formula  symmetry  case  theory  remark  result
Ca1 Ge2 Zn3  C2/m, #12  (110) surface plane, film 7.8 angstroms in thickness  r²SCAN-L  -  density of states N(E) averaged over approximately E$_{F}$ ± 0.2 eV 0.214 states/eV per atom
Ge2 Sn1 Te4  C2/m, #12  (110) surface plane, film 15.5 angstroms in thickness  r²SCAN  -  density of states N(E) averaged over approximately E$_{F}$ ± 0.2 eV 0.306 states/eV per atom
Ba1 P1 Ru1  P4/nmm, #129  (100) surface plane, film 8.1 angstroms in thickness  HSEsol+SOC  -  density of states N(E) averaged over approximately E$_{F}$ ± 0.2 eV 0.529 states/eV per atom
ScFeCo2Sb2  Pmn21  (100) surface, 8.3 Å film  LDA  -  density of states N(E) averaged over approximately E$_{F}$ ± 0.2 eV 0.675 states/eV per atom; spin polarisation in the vicinity of the Fermi level -3.91 %; highest spin magnetic moment among all atomic sites 2.389 Bohr magnetons
Ir3 Pt1  R$\bar{3}$m, #166  (11$\bar{2}$0) surface plane, film 8.2 angstroms in thickness  LDA  -  density of states N(E) averaged over approximately E$_{F}$ ± 0.2 eV 1.267 states/eV per atom
Al1 Mg3 Pt2 Y3  P$\bar{6}$2m, #189  -  mBEEF  -  density of states N(E) averaged over approximately E$_{F}$ ± 0.2 eV 0.666 states/eV per atom
Ag2 Ba1 In4 Rh1  R$\bar{3}$m, #166  (11$\bar{2}$0) surface plane, film 4.6 angstroms in thickness  GGA-PBEsol  -  density of states N(E) averaged over approximately E$_{F}$ ± 0.2 eV 0.730 states/eV per atom
Sc3PdNi2  P4/mmm  (101) surface, 12.0 Å film  rMS-RPBEl  -  density of states N(E) averaged over approximately E$_{F}$ ± 0.2 eV 0.704 states/eV per atom
Ti4BiN2S  P-6m2  (11-20) surface, 4.8 Å film  BEEF-vdW  -  density of states N(E) averaged over approximately E$_{F}$ ± 0.2 eV 0.765 states/eV per atom
Ba3 Sr4  I4/mmm, #139  (101) surface plane, film 14.2 angstroms in thickness  r²SCAN  -  density of states N(E) averaged over approximately E$_{F}$ ± 0.2 eV 1.467 states/eV per atom
CrB-type scandium monosilicide  -  (100) surface plane, film 9.9 angstroms in thickness  r²SCAN  -  density of states N(E) averaged over approximately E$_{F}$ ± 0.2 eV 0.738 states/eV per atom
Co4NiCu  P3m1  (11-20) surface, 4.9 Å film  HSE06  doubtful: the run may have ended in a false, metastable or unconverged electronic or spin state  density of states N(E) averaged over approximately E$_{F}$ ± 0.2 eV 0.198 states/eV per atom; spin polarisation in the vicinity of the Fermi level 10.44 %; highest spin magnetic moment among all atomic sites 2.177 Bohr magnetons
B4 Ir4 La1  P4$_{2}$/n, #86  (001) surface plane, film 4.0 angstroms in thickness  HSE06  -  density of states N(E) averaged over approximately E$_{F}$ ± 0.2 eV 0.301 states/eV per atom
Ag2 Al4 Ga1  R$\bar{3}$m, #166  (11$\bar{2}$0) surface plane, film 6.0 angstroms in thickness  r²SCAN  -  density of states N(E) averaged over approximately E$_{F}$ ± 0.2 eV 0.286 states/eV per atom
La2Sb  P4/nmm  (101) surface, 4.1 Å film  r²SCAN+SOC  -  density of states N(E) averaged over approximately E$_{F}$ ± 0.2 eV 1.068 states/eV per atom
Ge2 Mg1 Sr1 Zn1  I$\bar{4}$m2, #119  -  SG4  -  density of states N(E) averaged over approximately E$_{F}$ ± 0.2 eV 0.344 states/eV per atom